Crystal  System  Functional  Remark  ¹⁷O quadrupolar coupling constant C_Q [MHz]
a-InGaZnO$_4$ model prepared by cooling at 3 K/ps  O atom (bonded to 2 In, 1 Ga and 1 Zn; 3.31 Å from the defect) at interstitial H (charge -1; as H on metal; nearest metals Zn at 1.6 Å, In at 1.8 Å, In at 3.4 Å, In at 3.4 Å and Zn at 3.4 Å)  HSE06 on r2SCAN geometries  such values missed their lab check; a learned potential made the glass; usually not the lowest form at this charge; includes a lasting rearrangement of the glass  -1.23
amorphous In-Ga-Zn oxide (In:Ga:Zn = 2:1:1)  O atom (bonded to 3 In and 1 Zn; to 3 In without the defect; 3.76 Å from the defect) at an O vacancy (charge +2; the missing O was bonded to 2 In and 1 Ga; nearest metals In at 2.3 Å, Ga at 2.4 Å, In at 2.4 Å, In at 2.7 Å and Ga at 3.5 Å)  LAK on r2SCAN geometries  such values missed their lab check; a learned potential made the glass; includes a lasting rearrangement of the glass  -0.92
amorphous indium gallium zinc oxide with an atomic ratio of In:Ga:Zn = 1:3:2  O atom (bonded to 3 Ga at 1.85 to 1.94 Å), quenched structure 1, no defects  r2SCAN with semicore states  such values missed their lab check; a learned potential made the glass  5.16
amorphous indium gallium zinc oxide with an atomic ratio of In:Ga:Zn = 1:3:6  O atom (bonded to 1 In, 1 Ga and 1 Zn; 3.09 Å from the defect) at an O vacancy (charge 0; the missing O was bonded to 1 In, 1 Ga and 2 Zn; nearest metals Ga at 1.7 Å, Zn at 1.7 Å, Zn at 1.9 Å, In at 2.8 Å and Ga at 3.5 Å)  HSE06 on r2SCAN geometries  such values missed their lab check; a learned potential made the glass; the sign means little, as η is near 1  4.47